amorphous In-Ga-Zn oxide (In:Ga:Zn = 1:3:6), O atom (neighbours Ga at 1.87 Å (which has 4 O), Ga at 1.88 Å (4 O), Zn at 2.00 Å (4 O); 3.69 Å from the defect) at interstitial H (charge -1; as H on metal; nearest metals Zn at 1.7 Å, Ga at 1.9 Å, Ga at 2.8 Å, In at 2.8 Å and Zn at 2.9 Å) by r2SCAN meta-GGA (remark: not checked against measurements; a learned potential made the glass; usually not the lowest form at this charge; without the cell's charged background, about 0.2 eV higher per unit of positive charge; with the core hole its sign may differ) → initial-state O 1s binding-energy shift (relative to its element's mean in the defect-free film) -0.27 eV, initial-state O 1s binding-energy shift (relative to the same atom without the defect) -0.34 eV